According to HSE06 with spin-orbit coupling, HfSbH in P-6m2 has a SOC-induced band gap narrowing (HSE06) of 0.25 eV.
According to HSEsol, Cs16Hg8I7Br24Cl in Cm has a theoretical band gap with SOC of 3.36 eV, a density ρ of 4.61 g/cm3 and a decomposition energy ΔEd (compound minus competing phases) of 5 meV per atom.
According to HSE06, K2SnTe3 in Cmce has a theoretical Eg^dir of 1.64 eV and a theoretical band gap with SOC of 1.45 eV.
According to r2SCAN+rVV10, CaGa2I6 in R-3 has a bulk modulus of 16 GPa.